Simulation summary

| formula | space group | system | functional | result |
|---|---|---|---|---|
| cubic potassium cadmium fluoride | - | - | PBE0 | calculated min. direct gap 7.627 eV |
| GaB₁₂C₂ | R3̄m | -1.2% uniaxial deformation along [0001] | PBE+D3 | calculated electronic band gap 0.0 eV |
| ordered Al₀.₇₅In₀.₂₅N | I4/mmm | - | PET-OMAD-S (machine-learned potential) | modulus of rigidity (Hill average) 154.6 GPa; E_Hill 379.0 GPa; C11 356.0 GPa; C12 160.0 GPa; C13 161.0 GPa; C33 398.5 GPa |
| SnSi₅C₆ | C2 | 15 GPa | PBE | calculated min. direct gap 1.514 eV |